Simulation summary

| Compound | Space group | Case | Method | Remark | Result |
|---|---|---|---|---|---|
| BiInSe3 | Cmc21 | missing selenium atom, site at 0 0.08 0.34, multiplicity 4, Wyckoff letter a | r2SCAN+rVV10 with HSE06 band edges | further charges may be stable | (+2/0) transition level above the valence band 0.96 eV; (+2/0) transition level below the conduction band 0.52 eV |
| BN | F-43m | C on N's site next to interstitial H | HSE | - | (0/-2) transition level above the valence band 5.40 eV; (0/-2) transition level below the conduction band 0.40 eV |
| CaCuSF | P4/nmm | F vacancy | r2SCAN with HSE06 band edges | - | (+1/0) donor level above the valence band 2.10 eV; (+1/0) donor level below the conduction band 0.79 eV |
| beta-sodium borohydride | P42/nmc | missing sodium atom | HSE | - | (+1/-1) transition level above the valence band 2.78 eV; (+1/-1) transition level below the conduction band 4.83 eV |
| dibarium silicide | Pnma | carbon substitutional on silicon | DD-RSH-CAM | further charges may be stable | (+2/+1) double donor level above the valence band 0.01 eV; (+2/+1) double donor level below the conduction band 0.17 eV |
| tetragonal yttrium oxyfluoride | - | missing oxygen atom | DD-RSH-CAM | further charges may be stable | (-1/-2) double acceptor level above the valence band 7.51 eV; (-1/-2) double acceptor level below the conduction band 0.89 eV |
| sinoite (disilicon dinitride oxide) | - | missing silicon atom | HSE | - | (+2/+1) double donor level above the valence band 1.18 eV; (+2/+1) double donor level below the conduction band 5.41 eV; (+1/0) donor level above the valence band 1.19 eV; (+1/0) donor level below the conduction band 5.40 eV; (0/-2) transition level above the valence band 2.58 eV; (0/-2) transition level below the conduction band 4.00 eV |
| Mg2Cd3TeS4 | I-4m2 | holmium substitutional on cadmium, site at 0 0 0, multiplicity 2, Wyckoff letter a | r2SCAN+rVV10 with HSE06 band edges | 4f levels left out | (+1/0) donor level above the valence band 1.73 eV; (+1/0) donor level below the conduction band 0.04 eV |
| Ac3Si2S8I | C2/c | S vacancy, site 8f at 0.22 0.43 0.41 | HSE | further charges may be stable | (+2/0) transition level above the valence band 1.62 eV; (+2/0) transition level below the conduction band 2.39 eV; (0/-2) transition level above the valence band 3.67 eV; (0/-2) transition level below the conduction band 0.34 eV |
| β-silver metavanadate | Cm | thulium substitutional on silver, site at 0.3 0 0.91, multiplicity 2, Wyckoff letter a | r2SCAN with HSE06 band edges | further charges may be stable; 4f levels left out | (+2/+1) double donor level above the valence band 1.96 eV; (+2/+1) double donor level below the conduction band 0.90 eV; (+1/0) donor level above the valence band 2.11 eV; (+1/0) donor level below the conduction band 0.74 eV |
| ordered Ga0.125Al0.875N | Cm | nitrogen interstitial | r2SCAN with HSE06 band edges | - | (0/-1) acceptor level above the valence band 2.74 eV; (0/-1) acceptor level below the conduction band 2.49 eV; (-1/-3) transition level above the valence band 5.08 eV; (-1/-3) transition level below the conduction band 0.15 eV |
| Cu2CdSnTe3S | Cm | antimony substitutional on tin | r2SCAN+rVV10 with HSE06 band edges | - | (+1/0) donor level above the valence band 0.39 eV; (+1/0) donor level below the conduction band 0.34 eV |
| CdGaAsS | R3m | missing arsenic atom | HSE | further charges may be stable | (+3/+1) transition level above the valence band 0.55 eV; (+3/+1) transition level below the conduction band 0.84 eV; (+1/0) donor level above the valence band 1.07 eV; (+1/0) donor level below the conduction band 0.32 eV; (0/-1) acceptor level above the valence band 1.23 eV; (0/-1) acceptor level below the conduction band 0.16 eV |
| ZrP2O7 | Pnnm | Cl on O's site, site 8h at 0.2 0.93 0.27 | r2SCAN with HSE06 band edges | The perfect crystal gains by a distortion that a defect or a carrier set off in another calculation, so it is probably unstable at 0 K, and these numbers are for the undistorted form | (+1/-1) transition level above the valence band 4.02 eV; (+1/-1) transition level below the conduction band 2.05 eV |
| 2H-molybdenum disulfide | P63/mmc | vacancy–fluorine defect pair (v_Mo–F_S) | r²SCAN | - | (0/-1) acceptor level above the valence band 0.06 eV; (-1/-2) double acceptor level above the valence band 0.65 eV |
| wolframite-type gallium tantalate | - | gallium-on-tantalum antisite defect | r2SCAN with HSE06 band edges | further charges may be stable | (+3/+2) triple donor level above the valence band 1.09 eV; (+3/+2) triple donor level below the conduction band 4.05 eV; (-1/-2) double acceptor level above the valence band 1.78 eV; (-1/-2) double acceptor level below the conduction band 3.36 eV |